Simulation summary

Compound  Case  Functional  Remark  Franck–Condon relaxation energy in charge state +1 after a vertical transition from charge state 0 [eV]
monoclinic hafnium dioxide  complex of a C dopant on an O site and the H interstitial, oxygen site having 3 hafnium neighbours, mean distance 2.08 Å, excess of spin-up over spin-down worth 0 μB at charge +1 and 1 μB at charge 0  HISS  it has rearranged away from the named sites; a lower electronic state was found; one charge is never the lowest (negative U); such values missed their lab check  2.52